{"formula": "Ba3Sr2Pt", "sg": "Immm", "xc": "hybrid DFT (HSE06)", "calculated bandgap energy [eV]": 0.00}
{"formula": "ordered Li2Te0.25S0.75", "sg": "Pm-3m, No. 221", "xc": "DFT (r2SCAN)", "calculated bandgap energy [eV]": 2.97}